| Compound | Case | Functional | Remark | Mean reaction energy (from 4.7 per nm² up to this coverage) [eV] |
|---|---|---|---|---|
| germanium (100) surface, initially bare with p(2×2) buckled dimers, after adsorption of 6.3 × 10¹⁴ HCl molecules/cm² | reaction HCl(g) → HCl(surface, split or whole), simulation cell with a 1.28 nm² cross-section parallel to the surface | rev-vdW-DF2//r2SCAN+rVV10 | r2SCAN+rVV10 missed its lab check on metals; a rebuilt layer, which a real surface needn't reach | -0.39 |